DFT results

Formula  Case  Functional  Remark  Arrhenius activation energy Ea with the adsorbed state as initial state, T = 250 °C [eV]  Decadic logarithm of the rate coefficient in s⁻¹ for reaction out of the adsorbed state at 250 °C  log10 of the reverse rate constant in s⁻¹ at 250 °C  Arrhenius-form activation energy for release of the gaseous product from the surface at 250 °C [eV]  log10 of the desorption rate constant of the gaseous product in s⁻¹ at 250 °C  log10 of the reaction probability at 250 °C
a-SiO₂ with an OH site density of 4.1 sites/nm²  reaction O-H* + HfCp(OMe)3 → O-Hf(C5H5)(OMe)2* + MeOH (HfCp(OMe)3 = (cyclopentadienyl)trimethoxohafnium) at a full inhibitor layer of (dimethylamino)trimethylsilane (bound by SiMe3(NMe2) + H* → SiC3H9* + C2H7N; 2.8 per nm²), less one molecule per cell,, 1.45 nm² cell, gas at 10 Pa  transition-state theory on HSE06-D3(BJ)//r²SCAN+rVV10  not checked against measurements; one patch of a glass that a learned potential made; the slab has a lower form; with estimated vibrations  0.10  8.3  7.7  0.44  12.6  -3.8